First-principles data

[PET-MAD-S 1.6 (machine-learned potential)] TaNb3V2C3 (P3m1) (remark: without LO-TO splitting): highest Γ-point phonon frequency = 626 cm^-1
[DFT (r2SCAN)] Ti3Ag (P4/mmm) (remark: without LO-TO splitting): highest Γ-point phonon frequency = 271 cm^-1
[DFT (PBEsol)] LaLuV2O8 (I-4m2), (001) plane strained biaxially by +0.5% (remark: without LO-TO splitting): highest Γ-point phonon frequency = 893 cm^-1
[DFT (PBEsol)] Sn5Si3 (Cm) (remark: without LO-TO splitting): highest Γ-point phonon frequency = 340 cm^-1